Calculated properties

When a Zr dopant on a Ga site (Zr_Ga) in AlGa3P4 (P-43m) (an ordered alloy) is calculated with HSE06 (remark: less sure for a partly filled d or f shell; this method missed its lab check), the ε(0/+) − E_v is 1.40 eV and the E_c − ε(0/+) is 0.88 eV. When the gas-phase dissociative electron attachment e⁻ + SnMe3(iPr) → SnMe3 + iPr⁻ is calculated with CCSD(T)//ωB97X-D3(BJ) (remark: not checked against measurements), the thermochemical onset at 0 K is 2.97 eV. We ran HSE06 on interstitial H near the interface of nitrided SiO2 on Si0.75Ge0.25(110) strained to Si (5.1 Å into the amorphous SiO2 from interface 2, bonded to 1 O at charge +1, bonded to 1 Si at charge -1) (remark: one site in one model; its depth differs with its charge) and found that its net spin polarization N↑ − N↓ in charge state +1 is 0.00 μB, its d_min of the H atom (bond to O, q = +1) is 0.985 Å and its IAO charge on the hydrogen atom (q = +1) is 0.44 e. When an O atom (neighbours Ga at 1.81 Å (which has 5 O), Ga at 1.89 Å (5 O), Ga at 1.95 Å (5 O)) in amorphous In-Ga-Zn oxide (In:Ga:Zn = 1:4:1) (defect-free, quenched sample 8, 1 eV broadening, energy scale calibrated to ZnO's measured peak) is calculated with r2SCAN with a full core hole (remark: such values missed their lab check; a learned potential made the glass), the O K-edge XANES onset energy at σ = 0.25 Mb is 532.69 eV, the centre of gravity of the oxygen K-edge X-ray absorption spectrum over 528–548 eV is 539.34 eV, the position of the 1st of 4 absorption peaks at the O K edge is 534.1 eV, the position of the 2nd of 4 oxygen K-edge absorption peaks is 538.4 eV, the energy position of peak 3 of 4 in the O K-edge absorption spectrum is 540.8 eV and the O K-edge XANES peak energy (peak 4 of 4) is 545.6 eV. We ran r2SCAN on Si3Ge (P-4m2) with In on 3.12% of the Ge sites (3.8×10²⁰ cm⁻³) (ordered alloy, periodic array of neutral dopants, at the undoped r2SCAN lattice) (remark: the same calculation in HSE06 missed its lab check) and found that its relative change in the optical effective mass due to spin-orbit coupling for the undoped host at the same hole density in the rigid-band approximation is 8 %. When the Nb–La complex (Nb_Hf–La_Hf) in monoclinic HfO2 (in its lowest form at each charge) is calculated with r2SCAN (remark: not checked against measurements), the relaxation volume for q = -1, E_F at the VBM is 12.8 Å3 and the defect relaxation volume in charge state -1 at E_F = E_CBM is 11.9 Å3. When an In atom (bonded to 6 O; to 5 O without the defect; 3.60 Å from the defect) at interstitial H (charge -1; as H on metal; nearest metals Ga at 1.7 Å, In at 2.2 Å, In at 2.8 Å, Ga at 2.9 Å and Ga at 3.1 Å) in amorphous In-Ga oxide (In:Ga = 2:1) is calculated with r2SCAN (remark: such values missed their lab check, which had only other elements; a learned potential made the glass; the structure isn't a minimum in HSE06; usually not the lowest form at this charge), the ¹¹⁵In quadrupolar coupling constant C_Q is -172 MHz and the η (EFG) is 0.56. When the nitrogen-vacancy–fluorine complex near the interface of SiO2-capped GaN(1-100) (0.5 Å into the GaN from interface 1) is calculated with HISS (remark: one site in one model; includes a wider rearrangement of the stack; not checked against measurements), the binding energy of F relative to a free F atom (positive if bound), charge state +2 before and after binding is 4.58 eV and the binding energy of F relative to a free F atom (positive if bound), charge state +1 before and after binding is 3.97 eV. When the reaction Cr* + F* + Hacac(g) → Cr(acac)* + HF(g) at a top Cr atom (originally bonded to 5 F) on fivefold site on the (01-12) surface of CrF3 (1.27 nm² cell) is calculated with ωB97M-V//r2SCAN+rVV10 (remark: not checked against measurements), the reaction energy ΔE for taking up the ligand is -1.57 eV. We ran r2SCAN + one-dimensional multiphonon theory with HSE06 coupling on a C dopant on an O site (C_O) in hexagonal La2O3 (P-3m1) (net spin 1 μB at charge +1 and 2 μB at charge 0, in a metastable form at charge 0) (remark: one charge is never the lowest (negative U); from an extrapolated curve; such values missed their lab check badly, and real capture can be far faster) and found that its electron-capture cross section of the +1 charge state at 300 K, direct multiphonon process is 1.3e-14 cm². When N on O's site in a stack of amorphous HfO2 and amorphous SiO2 between TiN(001) electrodes with 1.7 more O per nm² (9.2 Å from the electrode's outer plane at interface 2 (with the amorphous SiO2) and 1.6 Å from the boundary between the oxides, in the amorphous SiO2, at a site bonded to 2 Si, 8.6×10¹³ per cm²) is calculated with r2SCAN (remark: one site in one model; includes a wider rearrangement of the stack; a lone defect's would differ; not checked against measurements), the formation energy with E_F at the electrode Fermi level, relative to N2 and O2 molecules is 2.16 eV. We ran TASK on r2SCAN geometries on InGaZnO4 (R3m) with [Pb_Ga] = 7.7×10²⁰ cm⁻³ (6.25% of all Ga sites) (crystal with Ga and Zn in separate layers, periodic array of neutral dopants, at the undoped r2SCAN lattice, no spin-orbit coupling) (remark: not checked against measurements; the conduction band edge is ill-defined) and found that its spin-down (minority) shift on doping of the lowest branch of the split conduction band edge is -0.702 eV, its spectral weight of the lowest component of the split conduction band minimum in the minority-spin channel is 54 %, its energy of the second-lowest minority-spin CBM-derived level relative to the undoped CBM is 0.558 eV and its spectral weight of the second-lowest minority-spin level derived from the conduction-band edge is 46 %.